Calculated properties

- tetragonal TaAsP [No. 129]: PBEsol bulk resistivity at room temperature 33.1 micro-ohm cm
- monoclinic Sr2SnI6 [No. 12], +3% biaxial strain parallel to (001): rVV10 average volume per atom 45.6 Å^3/atom